First-principles data

RPA@PBEsol gives Ni3Ag (space group Pmm2) (remark: doubtful: it includes the strain energy of another functional's geometry) an energy of formation of 0.23 eV per atom. DFT (PBEsol) gives Ru2As3P (space group Pm) (+2.4% biaxial strain in the (001) plane, other dimensions held) an energy relative to the unstrained cell of 22.34 meV/atom and a mean in-plane stress, positive in tension of 9.110 GPa. MACE-MPA-0 (machine-learned potential) gives Br$_{2}$HTl (space group I4/mcm) a volume of 30.5 Å³ per atom. DFT-LDA gives GeSbTe$_{3}$ (space group R3m) a density of states within about 0.2 eV of the Fermi level of 0.504 states/eV per atom. DFT (PBEsol) predicts that Ag2Cu5 (space group R-3m) has a volume of 13.0 Å³ per atom. DFT (PBEsol) gives Co2NiSn (space group P4/mmm) (remark: doubtful: it relaxed to a cell whose proportions differ from the given one's by over 8%) a net moment of 0.53 μB per atom. PBEsol+SOC gives V2GaS4 (space group Fd-3m) (remark: not the ground state) a net moment of 0.67 μB per atom. DFT (PBEsol) predicts that Co$_{5}$Ta (space group Cmmm) (AFM, alternating (100) planes) has a lattice constant b of 10.59 Å, a density of 11.93 g/cm³ and a mean distance to the nearest neighbour of 2.428 Å. DFT (PBEsol) gives GeNi$_{8}$SiY$_{2}$ (space group Immm) a density of states within about 0.4 eV of the Fermi level of 0.647 states/eV per atom. DFT (PBEsol) gives LiAlS2 (space group R-3m) a volume of 19.2 Å³ per atom. DFT-LDA predicts that GeS$_{4}$Si (space group I-4) (-2% equibiaxial strain in (100)) has a calculated band gap of 2.38 eV. rVV10 predicts that C7H3F2As (space group P21/m) has a mean electron mass of 2.62 electron masses. rev-vdW-DF2 predicts that SiSe2 (space group I-42d) has a bulk modulus of 26 GPa. rVV10 predicts that C$_{3}$H$_{5}$N$_{9}$ (space group P-1) (under 1.5 GPa pressure) has a calculated smallest direct gap of 3.039 eV. r2SCAN+D3(BJ) gives Li2TeI6 (space group R-3) a volume of 35.0 Å³ per atom. DD-RSH-CAM gives Ca2HfS4 (space group Pbam) a calculated band gap of 2.64 eV.